Computed values

Calculations on Pd<sub>4</sub>Pt<sub>4</sub>In (#139) with N12 yield a formation energy of -0.23 eV atom⁻¹. Calculations on ordered GaP<sub>0.4</sub>As<sub>0.2</sub>Sb<sub>0.4</sub> (#44) with r2SCAN+rVV10 yield a formation energy of -0.31 eV atom⁻¹. Calculations on Nb<sub>2</sub>CSTe (#156) with SevenNet-l3i5+D3(BJ) (machine-learned potential) yield a formation energy of -0.75 eV atom⁻¹. With rVV10, we obtain for SnSSe (#15) a formation energy of -0.40 eV atom⁻¹.